Simulation summary

Calculations on IrCo in P-3m1, trigonal with DFT-PBEsol yield a ΔH_f of 0.07 eV/atom.